First-principles data

| formula | system | theory | remark | E_B(C 1s) (adsorbate-free surface E_vac = 0, calibrated to one experimental line) [eV] |
|---|---|---|---|---|
| amorphous SiO2 surface with OH at an areal density of 4.1 nm⁻² | C atom (bonded to 3 H and Al; one of 2 alike) of intact adsorbed AlHMe2, surface concentration Γ = 0.69 nm⁻² | PBEsol ΔSCF on r2SCAN+rVV10 geometries | its lab check passed, but had no case like this; one small patch, and a learned potential made the glass; the surface is metastable, as it has a lower form; at best metastable, as a reacted form is lower | 288.44 |